First-principles data

## Cr5Te2Se6 in C2/m, #12
r²SCAN results
per-atom electron population of the occupied Cr(3d) states: 4.8
EF-referenced center of mass of the occupied Cr 3d partial DOS: -2.25 eV
per-atom electron population of the occupied Te(5s) states: 1.8
EF-referenced center of mass of the occupied Te 5s partial DOS: -11.07 eV
per-atom electron population of the occupied Te(5p) states: 4.4
EF-referenced center of mass of the occupied Te 5p partial DOS: -2.58 eV